formula & space group & functional & remark & result \\
\hline
BaNiGe & P2$_{1}$3, No. 198 & r2SCAN & metallic, and in good metals electrons carry most of the heat & B/G 2.24; longitudinal acoustic velocity 3.99 km/s; shear sound velocity 2.11 km/s; mean sound velocity v$_{m}$ 2.36 km/s; T$_{D}$ 245 K; minimum lattice thermal conductivity κ$_{min}$ 0.56 W/m·K \\
FeRh$_{7}$ & Fm-3m, No. 225 & r2SCAN & - & interband imaginary permittivity ε″ at 3 eV 15; interband imaginary permittivity ε″ at 5 eV 4.4 \\